Calculated properties

Crystal & Symmetry & Theory & Formation energy from the elements [eV atom⁻¹] \\
\hline
CsYHgSe$_3$ & Cmcm & vdW-DF-cx & -1.44 \\
K$_3$Mg$_2$CdF$_9$ & P$\bar{3}$m1 & DFT-PBEsol & -2.99 \\